DFT results

According to HSE06-D3(BJ)//r²SCAN+rVV10, the etch step (*N)2(*NH)SiCl + HF(g) → (*N)2(*NH)SiF + HCl(g) (HF replacing Cl) on (0001) face of beta-Si3N4 carrying 6.0 NH2 and 6.0 NH groups per square nanometer (computational cell spanning 1.50 nm² in the surface plane) (remark: not checked against measurements) has an energy of adsorption before reaction (negative = favourable) of -0.76 eV.
At the HSE06-D3(BJ)//r²SCAN+rVV10 with a ωB97M-V cluster correction level, the etch step (*NH)SiF(CH3)2 + HCl(g) → *NH2 + SiClF(CH3)2(g) (HCl breaking the last Si-N back bond) on α-cristobalite SiO2(101) with 4.9 single silanols per nm² (1.63 nm² cell) (remark: not checked against measurements; a proton is already shared or passed in the adsorbed state) shows an energy of adsorption before reaction (negative = favourable) of -0.54 eV.
At the rev-vdW-DF2//r²SCAN+rVV10 level, the etch step (*Ge)2(*GeH)Ge• + HCl(g) → (*Ge)2(*GeH)GeCl + H(g) (the dangling bond taking Cl from HCl) on H-terminated Ge(100)-(2×1) (one H per dimer atom) (computational cell spanning 1.28 nm² in the surface plane) (remark: not checked against measurements) shows an energy of adsorption before reaction (negative = favourable) of -0.24 eV, an energy of the separated products relative to the separated reactants of 0.94 eV, a relative energy of the adsorbed product state (separated reactants = 0) of 0.90 eV and an energy required to desorb the volatile reaction product of 0.03 eV.
At the RPBE//r²SCAN+rVV10 level, the reaction Si2Cl6(g) → Si2Cl5* + Cl* (dissociative adsorption) at neighbouring atoms of two dimers in one row (bare Si and bare Si) on otherwise H-covered Si(001) with a (2×1) reconstruction (cell cross-section 2.36 nm² parallel to the surface) (remark: not checked against measurements) shows a ΔE_ads before reaction (negative if bound) of 0.57 eV and a product energy referenced to the separated reactants of -1.55 eV.
At the RPBE//r²SCAN+rVV10 level, the etch step *GaF + HF(g) → *GaF-F + H (on 1 N) (HF splitting its H-F bond) on GaN(10-10) with each surface Ga terminated by one F and each surface N by one H (computational cell spanning 0.99 nm² in the surface plane) (remark: not checked against measurements) shows an energy of adsorption before reaction (negative = favourable) of -0.19 eV and a relative energy of the product (separated reactants = 0) of 0.84 eV.
According to RPBE//r²SCAN+rVV10, the reaction O-H* + CoCp(CO)2 → O-Co(CO)2* + CpH (first ligand exchange) on α-Al2O3(0001), hydroxylated, 15.3 bridging OH groups/nm² (cell cross-section 1.37 nm² parallel to the surface) (remark: not checked against measurements) has a ΔE_ads before reaction (negative if bound) of 0.24 eV and an energy change from separated reactants to products still adsorbed on the surface of 3.18 eV.
According to rev-vdW-DF2//r²SCAN+rVV10, the reaction O-H* + GaBr3 → O-GaBr2* + HBr (first ligand exchange) on hydroxylated β-Ga2O3(010), with 5.8 terminal OH and 5.8 bridging OH per nm² (1.37 nm² cell) (remark: not checked against measurements) has a ΔE_ads before reaction (negative if bound) of -1.55 eV, an overall reaction energy, from separated reactants to separated products of -0.38 eV, an E_rxn at the most stable site found (separated products vs. separated reactants) of -0.88 eV, an energy change from separated reactants to products still adsorbed on the surface of -0.75 eV and an energy needed to release the adsorbed product into the gas phase of 0.37 eV.